## dissociation of CH3C(CH)(CH3)N* into CH3C(CH)CH3* and N* on Si-terminated hexagonal MoSi2(10-11)
harmonic transition-state theory on optB88-vdW//rev-vdW-DF2 results
remark: the same calculation in rev-vdW-DF2 missed its lab check on barriers
log10 of the rate constant of the forward reaction in s⁻¹ at 200 °C: 5.9
log10 of the rate constant of the forward reaction in s⁻¹ at 300 °C: 7.3
log10 of the rate constant of the forward reaction in s⁻¹ at 400 °C: 8.3
log10 of the reverse rate constant in s⁻¹ at 300 °C, per site at unit coverages: 8.6

## anatase TiO2 with 1 Al for Ti and 1 F for O in 8 formula units, lowest arrangement found, stress-free, space group Cm
PBEsol results
remark: not checked against measurements
lowest optical phonon frequency ω(Γ) for the 24-atom cell with no LO-TO correction: 69 cm⁻¹
highest Γ-point optical phonon frequency (24-atom cell, without LO-TO splitting): 834 cm⁻¹